Crystal & Symmetry & System & Method & Remark & Result \\
\hline
Al & Fm-3m & randomly placed interstitial N atoms, 5.8 per 100 lattice sites, atoms at rest, averaged over directions & LDA + Kubo-Greenwood on PBEsol geometries & not checked against measurements & residual resistivity ρ$_0$ 19.1 μΩ-cm; ratio of residual resistivity ρ$_0$ to defect content 3.3 μΩ cm per % of sites \\
gas-phase dissociation Bi(vinyl)2⁺ → Bi(vinyl) + C2H3⁺ & - & - & ωB97M-V//ωB97X-D3(BJ) & not checked against measurements & ΔE$_{diss}$(0 K) 3.68 eV \\
pristine ruthenium (0001) substrate & - & C atom (in C9H10O3Ru; bonded to 2 H and C, and to 3 Ru of the surface) of reacted tricarbonyl(2,3-dimethylbutadiene)ruthenium (split into C8H10O2Ru (on Ru) and CO (on Ru)), θ = 0.99 nm⁻² & r²SCAN on r²SCAN+rVV10 geometries & other products may be lower & C Bader charge (ground state) -0.34 e; final-state partial charge on C from Bader analysis, including the charge of the core hole -1.16 e; adsorbate Bader electron gain in the core-hole state (overstates charge transfer) 0.84 \\
zinc-blende SiC & - & carbon–silicon divacancy, 3C, charge state +1, S = 3/2, approx. C_3v symmetry & PBEsol on HSE06 geometries & a state with opposed spins is lower; not HSE06's ground state & total spin-up minus spin-down population of the C atoms 2.71 electrons; total spin-up minus spin-down population of the Si atoms 0.29 electrons \\
wurtzite ZnO & P63mc & As on Zn's site, in its lowest form at each charge & hybrid DFT (HSE06) & not checked against measurements & ΔE$_f$ (q = +1, E$_F$ = E$_{VBM}$) at a hydrostatic volume change ΔV/V$_0$ = -1.5% 101 meV; ΔE$_f$ (q = +1, E$_F$ = E$_{VBM}$) at a hydrostatic volume change ΔV/V$_0$ = +1.5% -105 meV; formation energy at -2% (001) biaxial strain relative to the unstrained crystal, charge state +1, Fermi level at the valence band maximum -2 meV; formation energy at +2% (001) biaxial strain relative to the unstrained crystal, charge state +1, Fermi level at the valence band maximum -15 meV; strain-induced shift in formation energy for charge state q = +1 with E$_F$ at the valence band maximum, uniaxial stress along [100], ε = -1% 18 meV; strain-induced shift in formation energy for charge state q = +1 with E$_F$ at the valence band maximum, uniaxial stress along [100], ε = +1% 14 meV \\
antipolar orthorhombic (Pbca) ZrO2 with Sc on 6.25% of the cation sites and compensating vacancies on 1.56% of the O sites & - & clamped to the polar phase's (111) plane at +1% biaxial strain, in its own lowest orientation, one quasi-random Zr30Sc2O63 cell & DFT-PBEsol & not checked against measurements & theoretical bandgap (counting any defect levels) 3.5 eV \\
the gas-phase ion-pair formation e⁻ + ZnCl → Zn⁺ + Cl⁻ + e⁻ & - & - & ωB97M-V//ωB97X-D3(BJ) & not checked against measurements & thermochemical threshold at 0 K 7.97 eV \\
O vacancy with added H near the amorphous Al$_2$O$_3$/amorphous InGa$_3$Zn$_2$O$_8$ interface & - & a-InGa$_3$Zn$_2$O$_8$ side of interface 2, d = 0.8 Å & TASK & one site in one model; the glass itself may hold the carrier; the passivant doesn't stay bonded at the defect; includes a wider rearrangement of the stack; the same calculation in HSE06 missed its lab check & +3/+1 trap level above the valence band edge of amorphous InGa$_3$Zn$_2$O$_8$ 2.38 eV \\